Calculated properties

formula & symmetry & case & method & remark & defect formation enthalpy ΔH$_f$ [eV] \\
\hline
Ba2Pd3AgSb4 & P-4m2 & neutral H interstitial, 30-atom cell, from the pure elements & PET-MAD-S 1.6 (machine-learned potential) & - & 0.33 \\
Ti3PtC2 & P63/mmc & neutral C interstitial, 48-atom cell, from the pure elements & MACE-MPA-0 (machine-learned potential) & - & 1.10 \\
Al$_3$N$_2$P & Cm & neutral missing aluminum atom (v$_{Al}$) (site 2 of 6), 36-atom supercell, referenced to the pure elements & SevenNet-l3i5 (machine-learned potential) & - & 2.58 \\
ordered TiW$_{0.5}$Mo$_{0.5}$Te$_4$ & P-6m2 & neutral missing titanium atom (v$_{Ti}$), 48-atom supercell, referenced to the pure elements & MACE-MPA-0 (machine-learned potential) & doubtful: it includes the strain energy of another functional's geometry & 2.87 \\
PtTa$_2$Se$_6$ & - & neutral missing selenium atom (v$_{Se}$) (site 1 of 3) in a sheet, 27-atom supercell, referenced to the pure elements & PBEsol & - & 2.67 \\
Au$_7$Ag$_2$In$_2$ & C2/m & neutral antisite silver on the gold sublattice (Ag$_{Au}$) (10-fold site), 33-atom supercell, referenced to the pure elements & HSE06 & doubtful: it includes the strain energy of another functional's geometry & 0.25 \\
Rb$_2$CaCl$_2$I$_2$ & I4/mmm & neutral rubidium self-interstitial (Rb$_{i}$), 35-atom supercell, referenced to the pure elements & PET-OMat-S (machine-learned potential) & - & 0.15 \\
Ga$_2$Al$_2$N$_3$P & R3m & neutral antisite phosphorus on the gallium sublattice (P$_{Ga}$) (next to 1 N), 32-atom supercell, referenced to the pure elements & r²SCAN & doubtful & 0.64 \\
VNi$_{14}$Ge & P4/mmm & neutral antisite germanium on the nickel sublattice (Ge$_{Ni}$) (site 4 of 5), 32-atom supercell, referenced to the pure elements & SevenNet-0 (machine-learned potential) & - & 0.21 \\
ordered In$_{0.5}$Ga$_{0.5}$As & R3 & neutral missing indium atom (v$_{In}$) (site 2 of 2), 32-atom supercell, referenced to the pure elements & PBEsol+D3(BJ) & doubtful: it includes the strain energy of another functional's geometry & 2.12 \\
Nb$_{12}$Al$_3$Sn & Pmmm & neutral antisite niobium on the aluminum sublattice (Nb$_{Al}$) (site 2 of 2), 32-atom supercell, referenced to the pure elements & r2SCAN+SOC & doubtful: it includes the strain energy of another functional's geometry & 0.30 \\
Mn$_3$CuAl$_4$ & P4/mmm & neutral missing manganese atom (v$_{Mn}$) (site 2 of 2), 32-atom supercell, referenced to the pure elements & r²SCAN & - & 1.32 \\
Nb$_5$B$_2$As & Fmmm & neutral missing arsenic atom (v$_{As}$), 32-atom supercell, referenced to the pure elements & HSE06 & doubtful: it includes the strain energy of another functional's geometry & 5.96 \\
ordered Mg$_{0.5}$Zn$_{0.5}$Ga$_2$O$_4$ & R3m & neutral missing gallium atom (v$_{Ga}$) (6-fold site), 56-atom supercell, referenced to the pure elements & optB88-vdW & doubtful: it includes the strain energy of another functional's geometry & 8.75 \\
Ba$_2$HfS$_4$ & P2$_1$/m & neutral antisite hafnium on the barium sublattice (Hf$_{Ba}$) (6-fold site), 28-atom supercell, referenced to the pure elements & HSE06 & - & 4.24 \\
Ti2MoCu & Fm-3m & neutral Cu vacancy, 32-atom cell, from the pure elements & PET-OMAD-S (machine-learned potential) & - & 1.90 \\
K$_2$NbRuO$_6$ & Fm-3m & neutral missing ruthenium atom (v$_{Ru}$), 40-atom supercell, referenced to the pure elements & r2SCAN+SOC & doubtful: it includes the strain energy of another functional's geometry & 9.73 \\
Cs$_2$SrMnBr$_6$ & P-3m1 & neutral strontium self-interstitial (Sr$_{i}$), 30-atom supercell, referenced to the pure elements & r2SCAN+rVV10 & - & 1.30 \\
PdPt3S4 & P42/m & neutral Pt vacancy (site 1 of 2), 32-atom cell, from the pure elements & r²SCAN & - & 2.39 \\
MgCu$_2$O$_4$ & Imma & neutral missing copper atom (v$_{Cu}$) (4-fold site), 28-atom supercell, referenced to the pure elements & r²SCAN & doubtful & 4.17 \\
GaAlPAs & P3m1 & neutral As-on-Al antisite, 36-atom cell, from the pure elements & PBEsol & - & 2.37 \\
TaNb$_4$Cu$_4$Si$_4$ & I4/m & neutral missing copper atom (v$_{Cu}$), 26-atom supercell, referenced to the pure elements & PBEsol & - & 1.37 \\
Co4MnY & F-43m & neutral antisite Mn on the Y sublattice, 24-atom supercell, referenced to the pure elements & optPBE-vdW & doubtful: it includes the strain energy of another functional's geometry & 1.40 \\
ordered Hf$_{1.5}$Zr$_{0.5}$NbN$_3$ & P-6m2 & neutral antisite hafnium on the zirconium sublattice (Hf$_{Zr}$), 48-atom supercell, referenced to the pure elements & PBEsol & - & 0.15 \\
Ba$_3$Sc$_2$WO$_9$ & P-3m1 & neutral missing oxygen atom (v$_{O}$) (next to 2 Sc), 30-atom supercell, referenced to the pure elements & HSE06 & doubtful: it includes the strain energy of another functional's geometry & 6.27 \\
AgCu$_2$Al$_2$ & P4/mbm & neutral antisite aluminum on the silver sublattice (Al$_{Ag}$), 40-atom supercell, referenced to the pure elements & rev-vdW-DF2 & doubtful: it includes the strain energy of another functional's geometry & 0.39 \\
La2Cu3Ge & Fmmm & neutral La vacancy (next to 8 Cu and 4 Ge), 36-atom cell, from the pure elements & PBEsol & - & 3.73 \\
Ag$_3$In$_5$Sn & Cm & neutral antisite silver on the indium sublattice (Ag$_{In}$) (site 3 of 5), 27-atom supercell, referenced to the pure elements & r2SCAN+SOC & doubtful: it includes the strain energy of another functional's geometry & 0.06 \\
ordered Ta$_{0.5}$Nb$_{0.5}$C & P-1 & neutral missing carbon atom (v$_{C}$) (site 3 of 5), 32-atom supercell, referenced to the pure elements & r2SCAN+D3(BJ)-ATM+SOC & doubtful: it includes the strain energy of another functional's geometry & 0.77 \\
Mg$_2$Sc$_3$Hf & P4/mmm & neutral missing magnesium atom (v$_{Mg}$), 24-atom supercell, referenced to the pure elements & HSE06 & doubtful: it includes the strain energy of another functional's geometry & 1.93 \\
K2Sc2Bi2Se & I4/mmm & neutral Sc vacancy, 35-atom cell, from the pure elements & r²SCAN & doubtful: the cell, or its vacuum, may be too small for this result & 2.14 \\
Y5AgCu2 & I4/mcm & neutral Cu interstitial, 32-atom cell, from the pure elements & PBEsol & - & 0.37 \\